Calculated properties

formula  case  theory  remark  ΔEB(Hf 4f7/2) relative to the substrate line [eV]
clean monoclinic HfO2(001) surface  surface Hf atom (bonded to 6 O, and to Cl of the adsorbate; 1.1 Å below the adsorbate-free surface's top heavy atom) beside reacted AlCl3 (split into AlCl2 (on Hf and O) and Cl (on Hf)), coverage = 0.95/nm2  HSE06 ΔSCF on r²SCAN+rVV10 geometries  its lab check passed, but had no case like this; the surface is metastable, as it has a lower form; other products may be lower; less sure for a transition metal in a compound  0.14